Calculated properties

LAK + Boltzmann transport with a constant mean free path predicts that B2 PdAl in Pm-3m (r2SCAN structure) (remark: the same calculation in r2SCAN missed its lab check) has an apparent carrier density from the size of the mean Hall coefficient at 295 K of 9.28 ×10²² cm⁻³ and a Hall mobility at 295 K per nm of mean free path of 0.828 cm²/(V s).